Q: What does r2SCAN+rVV10 give for a slab model of the monoclinic Hf0.5Zr0.5O2 (-101) surface (P21/c, free-standing, 8 cation layers) (interleaved Hf and Zr planes, top and bottom surfaces each with 3 NH3 adsorbed per 35 Å² cell) (remark: not checked against measurements)?
A: The interlayer relaxation between cation layers 1 and 2 relative to the bulk (numbered from the surface, averaged over both faces) is -4.3 %, the interlayer relaxation between cation layers 2 and 3 relative to the bulk (numbered from the surface, averaged over both faces) is 2.8 %, the interlayer relaxation between cation layers 3 and 4 relative to the bulk (numbered from the surface, averaged over both faces) is 0.7 % and the interlayer relaxation between cation layers 4 and 5 relative to the bulk (numbered from the surface, averaged over both faces) is 0.4 %.